First-principles data

Ga2AlB3N2As4 [Cm] by r²SCAN → energy of mixing ΔE_mix (reference states: GaB2NAs2 and GaAl2NAs2, both in space group P3m1) 105.8 meV atom⁻¹